{"formula": "α-quartz GeO2", "case": "Ti replacing Ge, charge +1, spin 1/2, about C1 symmetry, nucleus: Ge with 4 O at 1.73 to 1.75 Å, 3.64 Å from the atom with the most spin", "xc": "r2SCAN on HSE06 geometries", "remark": "a lower, rearranged state exists", "⁷³Ge quadrupolar coupling constant [MHz]": -15.9, "atomic spin population (Voronoi partitioning) [electrons]": -0.001}